formula; symmetry; system; functional; result
EuSe2; I4/mmm; -; r2SCAN; energy of formation -1.6 eV/atom
ZnMn2SnO6; R3; spin-polarized, FM; LC-ωPBE; largest spin moment on one atom 4.278 μB
Ga2Al2N3Sb; Cm; -; r2SCAN; volume 17 Å³/atom
AlBiO3; C2/m; +2% biaxial strain in the (001) plane; PBEsol; mean electron mass 0.77 m_e